Computed values

## Nb8Au (space group I4/mmm), (110) surface, d_slab = 20.5 Å
r²SCAN+SOC results
remark: doubtful: it includes the strain energy of another functional's geometry
E_surf: 2.65 J/m^2

## Cd4ZnS4Te (space group I-4m2), (100) surface, d_slab = 4.1 Å
BEEF-vdW results
remark: doubtful: it includes the strain energy of another functional's geometry
E_surf: 0.30 J/m^2